Calculated properties

With r2SCAN+U, we obtain for Ni18MnO20 (#139) a computed band gap of 1.82 eV.